First-principles data

- O at the Σ9 (114)[1-10] symmetric tilt grain boundary in fcc Cu, interstitial, 0.92 solute atoms per nm²: r²SCAN + Landauer transport (remark: this method missed its lab check on pure metals' clean boundaries; a lower structure may exist; may not be converged) segregation-induced change in GB specific resistance 0.102 fΩ m², specific resistance 0.220 fΩ m², electron reflection coefficient R (mean) 20.0 %, area-normalised Landauer conductance, G/A 0.9065 ×10¹⁵ S/m²
- Sn solute at the bcc Mo Σ3 (110) twist boundary, replacing Mo, 4.75 solute atoms per nm²: PBEsol + Landauer transport (remark: the same calculation in r2SCAN missed its lab check on pure metals' clean boundaries; may not be converged) segregation-induced change in GB specific resistance 0.597 fΩ m², specific resistance 1.34 fΩ m², electron reflection coefficient R (mean) 61.6 %, area-normalised Landauer conductance, G/A 0.4603 ×10¹⁵ S/m²
- interstitial C at the asymmetric 53° grain boundary (12 -10 -2 3)/(-4 -6 10 13) in hcp Ru, site ranked 10 of 123 from the most stable by a learned potential, 0.77 solute atoms per nm²: PBEsol + Landauer transport (remark: the same calculation in r2SCAN missed its lab check on pure metals' clean boundaries; it moved off that site as it relaxed) segregation-induced change in GB specific resistance -0.005 fΩ m², specific resistance 0.783 fΩ m², R̄ (incident from the (12 -10 -2 3) grain) 51.6 %, R̄ (incident from the (-4 -6 10 13) grain) 58.9 %, area-normalised Landauer conductance, G/A 0.7060 ×10¹⁵ S/m²